Computed values

We ran PET-OMAD-S (machine-learned potential) on tetragonal AgIn2Sn2 (I4/mmm) (-1% [110] uniaxial strain) and found that its total energy per atom referenced to zero strain is 0.151 meV per atom and its axial stress under uniaxial loading (tensile positive) is -0.193 GPa. We ran MEAM (force field) on orthorhombic Mn2FeCo (Pmmm) ((001) biaxial strain, ε∥ = +1.5%, ε⊥ = 0) (remark: doubtful: it relaxed to a cell whose proportions differ from the given one's by over 8%) and found that its total energy per atom referenced to zero strain is 6.465 meV per atom and its ⟨σ∥⟩ (tension positive) is 5.628 GPa. When delta-WN (P-6m2) (+3% biaxial strain in the (0001) plane, other dimensions held) is calculated with CHGNet 0.3.0 (machine-learned potential), the total energy per atom referenced to zero strain is 40.79 meV per atom and the ⟨σ∥⟩ (tension positive) is 17.72 GPa. When orthorhombic SnGeSeTe (Pmm2) (-0.75% isotropic strain within the (001) plane) is calculated with DFT (PBE), the total energy per atom referenced to zero strain is 0.934 meV per atom and the ⟨σ∥⟩ (tension positive) is -0.681 GPa. When trigonal AuCuSn2 (P3m1) (+2% [0001] uniaxial strain) is calculated with DFT (r2SCAN) (remark: doubtful), the total energy per atom referenced to zero strain is 3.576 meV per atom. We ran PBE+D3(BJ) on rhombohedral ZnSiN2 (R3m) (-0.8% isotropic strain within the (0001) plane) and found that its total energy per atom referenced to zero strain is 1.772 meV per atom and its ⟨σ∥⟩ (tension positive) is -3.260 GPa. We ran Tersoff (force field) on low quartz (SiO2) (-1.5% [1-100] uniaxial strain) and found that its total energy per atom referenced to zero strain is 0.762 meV per atom and its axial stress under uniaxial loading (tensile positive) is -1.166 GPa. When monoclinic SnSi5Ge6 (C2) (+1% [010] uniaxial strain) is calculated with SevenNet-l3i5 (machine-learned potential), the total energy per atom referenced to zero strain is 0.530 meV per atom and the axial stress under uniaxial loading (tensile positive) is 0.742 GPa. We ran CHGNet 0.3.0 (machine-learned potential) on tetragonal Ti2MnFe (P4/mmm) (+2.25% isotropic strain within the (001) plane) and found that its total energy per atom referenced to zero strain is 8.484 meV per atom and its ⟨σ∥⟩ (tension positive) is 4.518 GPa. When monoclinic Li2BeSiO4 (Pc) (+0.75% [010] uniaxial strain) is calculated with optB88-vdW, the total energy per atom referenced to zero strain is 0.279 meV per atom and the axial stress under uniaxial loading (tensile positive) is 1.333 GPa. We ran DFT (PBEsol) on rhombohedral Cd5S4Te (R3m) (+1.5% strain along the [0001] axis, no transverse cell relaxation) and found that its total energy per atom referenced to zero strain is 1.300 meV per atom and its axial stress under uniaxial loading (tensile positive) is 1.310 GPa. When trigonal FeCo2Si6 (P-3m1) (+2% strain along the [0001] axis, no transverse cell relaxation) is calculated with DFT (PBEsol) (remark: doubtful), the total energy per atom referenced to zero strain is 4.140 meV per atom. We ran PET-MAD-S 1.6 (machine-learned potential) on orthorhombic Ag2InSn (Cmmm) (+2% isotropic strain within the (010) plane) and found that its total energy per atom referenced to zero strain is 4.122 meV per atom and its ⟨σ∥⟩ (tension positive) is 1.476 GPa. When orthorhombic LiIrAu (Imma) (-3.6% [100] uniaxial strain) is calculated with DFT (PBEsol) (remark: doubtful), the total energy per atom referenced to zero strain is 20.21 meV per atom. We ran MACE-MPA-0 (machine-learned potential) on monoclinic Si11C (Pm) (-0.5% isotropic strain within the (001) plane) and found that its total energy per atom referenced to zero strain is 0.491 meV per atom and its ⟨σ∥⟩ (tension positive) is -0.859 GPa. We ran SevenNet-l3i5 (machine-learned potential) on NiSi2 (Fm-3m) (+2% biaxial strain in the (111) plane) and found that its total energy per atom referenced to zero strain is 4.163 meV per atom and its ⟨σ∥⟩ (tension positive) is 2.598 GPa.